DFT results

Sr2AuN in R3m; DFT (PBEsol); formation energy per atom: -0.63 eV/atom